Sn₂S₃, neutral vacant Sn site (6-fold site) in a sheet, S-rich case, periodic cell with 30 atoms by HSE06 -> formation energy E_f 1.10 eV
CaCu₂As₂ (Cmme), Co on the Cu site (5-fold site), on 1 of 12 sublattice sites by LDA (remark: doubtful: it includes the strain energy of another functional's geometry) -> ΔE_sub -0.32 eV
Y₈Ag₂Ga (C2/m), (100) surface, 8.4 Å thick by r2SCAN -> DOS near EF (about ±0.2 eV) 1.130 states/eV per atom
Sr₄RhAg (C2/c), (010) surface, 14.4 Å thick by optB88-vdW -> WF 1.39 eV
Ba2ZrTiN4 (P4mm), neutral Zr-on-Ba antisite (14-fold site), 32-atom cell by PBEsol -> average outward displacement of the defect's nearest neighbors -0.190 angstrom, greatest distance moved by any host atom 0.518 angstrom
TeSe2, neutral Se vacancy in a sheet, 36-atom cell by HSE12 (remark: doubtful: the cells may differ in a second way, such as a distortion that only some of them made, so their differences needn't come from the stated change) -> calculated width of the largest electronic gap close to EF 1.462 eV, calculated energy separation between the highest filled and lowest empty states 1.462 eV
Fe5Pt4Ni (Pmmm), (110) surface, 4.3 Å film by r2SCAN (remark: doubtful: it includes the strain energy of another functional's geometry) -> surface energy σ 1.82 J/m^2
Ta₂W₂SSe₇ (Pm), neutral interstitial Cu, 24-atom supercell, elemental reference states by HSE06 (remark: doubtful: it includes the strain energy of another functional's geometry) -> formation energy E_f -0.31 eV